Calculated properties

1. a-HfO2 with an OH site density of 6.7 sites/nm², reaction Hf(NMe2)4 → HfC8H24N4(H)* (in which the surface's O-H bond parts, with what it took from the surface in brackets; Hf(NMe2)4 = tetrakis(dimethylamido)hafnium) at a full inhibitor layer of iodoethane (bound by EtI → C2H5* + I*; 1.7 per nm²), less one molecule per cell,, surface cell area 1.19 nm²: HSE06-D3(BJ)//r2SCAN+rVV10 (remark: not checked against measurements; one patch of a glass that a learned potential made) reaction energy from the separated reactants to the adsorbed products -2.34 eV
2. bare TiN(100) slab, reaction [C6H5S]* + Ru(tmm)(CO)3 → [C6H5S]Ru(tmm)(CO)2* + CO (Ru(tmm)(CO)3 = tricarbonyl(trimethylenemethane)ruthenium) at a full inhibitor layer of benzenethiol (bound by PhSH → C6H5S* + ½ H2; 2.8 per nm²), surface cell area 1.78 nm²: rev-vdW-DF2//r2SCAN+rVV10 (remark: not checked against measurements) reaction energy from the separated reactants to the adsorbed products 0.23 eV
3. hydroxyl-covered α-Al2O3(0001) surface bearing 15.3 bridging OH groups nm⁻², reaction O-H* + O-AlCl2* → (O)2AlCl* + HCl (later ligand exchange; following O-H* + AlCl3 → O-AlCl2* + HCl; the grafted Al is bonded to one O and two OH of the surface), 1.37 nm² supercell: ωB97M-V//r2SCAN+rVV10 (remark: not checked against measurements) overall reaction energy, products separated 0.83 eV, best-site reaction energy, products separated 0.76 eV, energy of reaction to the adsorbed products (desorption not included) 0.42 eV, product desorption energy 0.41 eV
4. RuCl2(CO)2* fragmentation step giving RuCl2(CO)* + CO* on an Ru(0001) slab: r2SCAN+rVV10//rev-vdW-DF2 (remark: this method puts whole depositions too far uphill) reaction energy with each species adsorbed separately 0.33 eV
5. elementary step SiF3N(CH3)2* + * → N(CH3)2* + SiF3* on tetragonal MoSi2(112) with Si termination: r2SCAN+rVV10//rev-vdW-DF2 (remark: not checked against measurements) reaction energy with each species adsorbed separately -0.52 eV
6. HCOOH* + Br* -> HCOO* + HBr* on Mo (321): rev-vdW-DF2 (remark: not checked against measurements) reaction energy with each species adsorbed separately 1.32 eV
7. the reaction CH3CCH* → CH3CC* + H* on Al/Co-terminated CoAl(110): optB88-vdW//rev-vdW-DF2 (remark: not checked against measurements) reaction energy with each species adsorbed separately 0.15 eV
8. Rh(CH2CHCHCH2)* → Rh(CH2CHCHCH)* + H* on Rh(111): r2SCAN+rVV10//rev-vdW-DF2 (remark: this method puts whole depositions too far uphill; the slab's lower magnetic state isn't used) reaction energy with each species adsorbed separately -0.30 eV
9. GaN(10-10), with one OH on each top Ga and one H on each top N, etch step *Ga + *OH + HBr(g) → *Ga-Br + H2O(g) (HBr turning OH into H2O), 0.99 nm² cell: r2SCAN+rVV10 (remark: not checked against measurements) net energy change from isolated reactants to isolated products -0.70 eV, ΔE (separated reactants → adsorbed products) -1.44 eV, desorption energy of the gas-phase product 0.74 eV
10. reaction Mo(N(CH3)2)3(NH)* → Mo(N(CH3)2)3* + NH* on Mo/N-terminated β-Mo2N(001): RPBE//rev-vdW-DF2 (remark: this method puts whole depositions too far uphill) reaction energy with each species adsorbed separately -0.31 eV
11. CH3N(CH3)CH2CHN(CH3)CH3(ads) → CH3N(CH3)CH2CN(CH3)CH3(ads) + H(ads) on NiAl(110) with mixed Al/Ni termination: rev-vdW-DF2 (remark: not checked against measurements) reaction energy with each species adsorbed separately 0.24 eV
12. cleavage of SiH3N(CH3)2* into N(CH3)2* and SiH3* on PtSi(011) terminated by Si (axis convention b < a < c): optB88-vdW//rev-vdW-DF2 (remark: not checked against measurements) reaction energy with each species adsorbed separately -0.66 eV